Relaxed structures from a DFT study of a free-standing 2.99 nm thick (111) film of HfN (Fm-3m); 23 atomic layers, both faces Hf-terminated

They can include metastable forms, forms that only their symmetry keeps from distorting, and reference structures, such as a clean host or a free molecule. Many lattices were held, and may come from another functional.

A film (12 Hf and 11 N atoms), relaxed in PBEsol:
23
Lattice="3.1866 0 0 1.5933 2.7597 0 0 0 43.6" pbc="T T F"
Hf 3.187 1.84 7.611
N 0 0 8.873
Hf 1.593 0.92 10.115
N 3.187 1.84 11.446
Hf 0 0 12.76
N 1.593 0.92 14.023
Hf 3.187 1.84 15.309
N 0 0 16.621
Hf 1.593 0.92 17.918
N 3.187 1.84 19.205
Hf 0 0 20.5
N 1.593 0.92 21.8
Hf 3.187 1.84 23.1
N 0 0 24.395
Hf 1.593 0.92 25.682
N 3.187 1.84 26.979
Hf 0 0 28.291
N 1.593 0.92 29.577
Hf 3.187 1.84 30.84
N 0 0 32.154
Hf 1.593 0.92 33.485
N 3.187 1.84 34.727
Hf 0 0 35.989

A film (12 Hf and 11 N atoms), relaxed in r2SCAN:
23
Lattice="3.1866 0 0 1.5933 2.7597 0 0 0 43.6" pbc="T T F"
Hf 3.187 1.84 7.486
N 0 0 8.796
Hf 1.593 0.92 10.018
N 3.187 1.84 11.365
Hf 0 0 12.707
N 1.593 0.92 13.971
Hf 3.187 1.84 15.258
N 0 0 16.59
Hf 1.593 0.92 17.903
N 3.187 1.84 19.19
Hf 0 0 20.485
N 1.593 0.92 21.8
Hf 3.187 1.84 23.115
N 0 0 24.41
Hf 1.593 0.92 25.697
N 3.187 1.84 27.01
Hf 0 0 28.342
N 1.593 0.92 29.629
Hf 3.187 1.84 30.893
N 0 0 32.235
Hf 1.593 0.92 33.582
N 3.187 1.84 34.804
Hf 0 0 36.114
